Formula, Space group, Theory, Result
BiCu₄O₃, No. 2, r²SCAN+rVV10, average volume per atom 14 A^3/atom
BaMgB₈, No. 99, r2SCAN meta-GGA, average volume per atom 11 A^3/atom
GeSiN₂S, No. 5, r²SCAN+rVV10, average volume per atom 15 A^3/atom
Ta₄Si₃, No. 57, r2SCAN meta-GGA, magnetization M 0.0 μB/atom